crystal & symmetry & theory & remark & result \\
\hline
Bi2FeAlO6 & R3 & vdW-DF-C09 & doubtful & harmonic average of the effective mass of holes over crystal directions 4.707 m₀ \\
AgCu & P4/mmm & MS2 & - & electronic density of states near the Fermi level (within about 0.2 eV) 0.285 states/eV per atom; ⟨vF⟩ 10.06 10⁵ m/s \\